DFT results

When Ag2Mg2Ca (I4/mmm, #139) (+2% biaxial strain in the (100) plane) is calculated with GGA-PBEsol (remark: doubtful: the k-mesh, or the interpolation on it, may be too coarse; without LO-TO splitting), the ω_max(Γ) is 286 1/cm. When Ga3InP2As2 (Cm, #8) is calculated with GGA-PBEsol (remark: without LO-TO splitting), the ω_max(Γ) is 354 1/cm. We ran PET-OMat-S (machine-learned potential) on ZnCu2SiS2Te2 (C2, #5) (remark: without LO-TO splitting) and found that its ω_max(Γ) is 434 1/cm. We ran HSE on Rb3BAs2 (C2/c, #15) (at 3 GPa) (remark: without LO-TO splitting) and found that its ω_max(Γ) is 1031 1/cm. We ran optB88-vdW on hafnium ditelluride (P-3m1, #164) (at 1 GPa) (remark: without LO-TO splitting) and found that its ω_max(Γ) is 182 1/cm. When CdTi2 (I4/mmm, #139) (on the lattice of Ti2Zn) is calculated with GGA-PBEsol (remark: without LO-TO splitting), the ω_max(Γ) is 326 1/cm. We ran GGA-PBEsol on AlCuNiTa (F-43m, #216) (remark: without LO-TO splitting) and found that its ω_max(Γ) is 290 1/cm. We ran GGA-PBEsol on BeLi2SiTe4 (I-4, #82) (remark: without LO-TO splitting) and found that its ω_max(Γ) is 456 1/cm. We ran HSE on L12 MnNi3 (Pm-3m) (+1% uniaxial strain along [110]) (remark: without LO-TO splitting) and found that its ω_max(Γ) is 290 1/cm. We ran GGA-PBEsol on Cu2ZnSiS2Se2 (Fmm2) (remark: without LO-TO splitting) and found that its ω_max(Γ) is 452 1/cm. When SO2Cl2 (Fdd2) (at 4 GPa) is calculated with PET-OMat-S+D3(BJ) (machine-learned potential) (remark: without LO-TO splitting), the ω_max(Γ) is 1348 1/cm. When NiSnO3 (R-3) (-2.25% uniaxial strain along [11-20]) is calculated with rigid-ion Morse (force field) (remark: without LO-TO splitting), the ω_max(Γ) is 767 1/cm. When Ga2PdPtTi2 (P-6m2, #187) (at 12 GPa) is calculated with GGA-PBEsol (remark: without LO-TO splitting), the ω_max(Γ) is 326 1/cm. When PbTl2HgCl4 (C2/m, #12) (-3% biaxial strain in the (100) plane) is calculated with GGA-PBEsol (remark: without LO-TO splitting), the ω_max(Γ) is 205 1/cm. When delta-AuSn (P63/mmc) is calculated with DFT-LDA (remark: without LO-TO splitting), the ω_max(Γ) is 169 1/cm. We ran PBEsol+D3(BJ)-ATM on CuPd2Sn (Fm-3m) (remark: without LO-TO splitting) and found that its ω_max(Γ) is 195 1/cm. We ran PET-OMAD-S (machine-learned potential) on Al2GaPN2 (P3m1, #156) (remark: without LO-TO splitting) and found that its ω_max(Γ) is 709 1/cm. When LaInSe2 (R3m) is calculated with SevenNet-l3i5 (machine-learned potential) (remark: without LO-TO splitting), the ω_max(Γ) is 134 1/cm. We ran PET-OMat-S (machine-learned potential) on niobium disilicide (Cmcm, #63) (remark: without LO-TO splitting) and found that its ω_max(Γ) is 422 1/cm. When CsGaPH (P3m1) is calculated with GGA-PBEsol (remark: without LO-TO splitting), the ω_max(Γ) is 1634 1/cm. We ran GFN1-xTB (tight binding) on ordered In0.6Al0.4P (I-4m2, #119) (remark: without LO-TO splitting) and found that its ω_max(Γ) is 376 1/cm. We ran HISS on lanthanum orthoantimonate (I41/a, #88) (remark: without LO-TO splitting) and found that its ω_max(Γ) is 794 1/cm. We ran r²SCAN on Al2In2SbAs3 (P-4m2, #115) (remark: without LO-TO splitting) and found that its ω_max(Γ) is 354 1/cm. We ran SevenNet-0 (machine-learned potential) on InAl2NP2 (Cm) (remark: without LO-TO splitting) and found that its ω_max(Γ) is 573 1/cm.